Calculated properties

Within rev-vdW-DF2//r2SCAN+rVV10, the reaction HCl(g) → HCl(surface, split or whole) on H-terminated Si(110) (one H per top Si atom) with 4.8 HCl per nm² adsorbed (1.25 nm² supercell) (remark: r2SCAN+rVV10 missed its lab check on metals; a rebuilt layer, which a real surface needn't reach) is found to have a mean reaction energy (from zero up to this coverage) of -0.66 eV and a mean reaction energy (from 3.2 per nm² up to this coverage) of -0.81 eV.
Within r2SCAN+rVV10, the reaction F(g) → F(surface) on bare Al(100) following fluorine adsorption, 0.8 × 10¹⁴ cm⁻² F added (1.27 nm² supercell) (remark: this method missed its lab check) is found to have a mean reaction energy (from zero up to this coverage) of -5.25 eV.
Within HSE06//r2SCAN+rVV10, the reaction O(surface) + 1/2 S2(g) → S(surface) + 1/2 O2(g) on initially bare monoclinic HfO2(-111), after replacing 0.8 O per nm² by S (1.31 nm² cell) (remark: not checked against measurements) is found to have a mean reaction energy (from zero up to this coverage) of 1.16 eV.
Within RPBE//r2SCAN+rVV10, the reaction HBr(g) → Br(surface) + 1/2 H2(g) on bare Cu(111) following bromine adsorption, 18.2 × 10¹⁴ cm⁻² Br added (0.66 nm² supercell) (remark: r2SCAN+rVV10 missed its lab check; a rebuilt layer, which a real surface needn't reach) is found to have a mean reaction energy (from zero up to this coverage) of -0.03 eV.